First-principles data

Ag2NaRb3H6 (P-3m1, #164) was studied in r2SCAN with spin–orbit coupling, where its SOC-induced valence-band spin splitting equals 0.00 meV, its VB spin-splitting coefficient α equals 0.00 eV Å, its spin splitting of the conduction band equals 0.00 meV and its spin-splitting parameter α of the conduction band equals 0.00 eV Å. hydrogen fluoride (Cmcm, #63) was studied in r2SCAN with spin–orbit coupling, where its SOC-induced valence-band spin splitting equals 0.00 meV, its VB spin-splitting coefficient α equals 0.00 eV Å, its spin splitting of the conduction band equals 0.00 meV and its spin-splitting parameter α of the conduction band equals 0.00 eV Å. Within r2SCAN with spin–orbit coupling, C10H9Cl2NO3 (P-1, #2) is found to have a SOC-induced valence-band spin splitting of 0.00 meV, a VB spin-splitting coefficient α of 0.00 eV Å, a spin splitting of the conduction band of 0.00 meV and a spin-splitting parameter α of the conduction band of 0.00 eV Å. Within r2SCAN with spin–orbit coupling, GeSbF5 (P1, #1) is found to have a SOC-induced valence-band spin splitting of 0.00 meV and a spin splitting of the conduction band of 180 meV. Within r2SCAN with spin–orbit coupling, Pb2LiK3O6 (C2/m, #12) is found to have a SOC-induced valence-band spin splitting of 0.00 meV, a VB spin-splitting coefficient α of 0.00 eV Å, a spin splitting of the conduction band of 0.00 meV and a spin-splitting parameter α of the conduction band of 0.00 eV Å. Within r2SCAN with spin–orbit coupling, C9H7ClN2O2 (P-1, #2) is found to have a SOC-induced valence-band spin splitting of 0.00 meV, a VB spin-splitting coefficient α of 0.00 eV Å, a spin splitting of the conduction band of 0.00 meV and a spin-splitting parameter α of the conduction band of 0.00 eV Å. CaTlKCl6 (P-31c, #163) was studied in r2SCAN with spin–orbit coupling, where its SOC-induced valence-band spin splitting equals 0.00 meV, its VB spin-splitting coefficient α equals 0.00 eV Å, its spin splitting of the conduction band equals 0.00 meV and its spin-splitting parameter α of the conduction band equals 0.00 eV Å. C12H12N2O2 (P2_1/c, #14) was studied in r2SCAN with spin–orbit coupling, where its SOC-induced valence-band spin splitting equals 0.00 meV, its VB spin-splitting coefficient α equals 0.00 eV Å, its spin splitting of the conduction band equals 0.00 meV and its spin-splitting parameter α of the conduction band equals 0.00 eV Å. Within r2SCAN with spin–orbit coupling, ZnSeO4·H2O (C2/c, #15) is found to have a SOC-induced valence-band spin splitting of 0.00 meV, a VB spin-splitting coefficient α of 0.00 eV Å, a spin splitting of the conduction band of 0.00 meV and a spin-splitting parameter α of the conduction band of 0.00 eV Å. Within r2SCAN with spin–orbit coupling, bismuth tetrathiophosphate (P2_1/c, #14) is found to have a SOC-induced valence-band spin splitting of 0.00 meV, a VB spin-splitting coefficient α of 0.00 eV Å, a spin splitting of the conduction band of 0.00 meV and a spin-splitting parameter α of the conduction band of 0.00 eV Å. Within r2SCAN with spin–orbit coupling, Al2MgSi6O16 (P1, #1) is found to have a SOC-induced valence-band spin splitting of 0.00 meV and a spin splitting of the conduction band of 0.00 meV. KBCF6 (P2_1/c, #14) was studied in r2SCAN with spin–orbit coupling, where its SOC-induced valence-band spin splitting equals 0.00 meV, its VB spin-splitting coefficient α equals 0.00 eV Å, its spin splitting of the conduction band equals 0.00 meV and its spin-splitting parameter α of the conduction band equals 0.00 eV Å.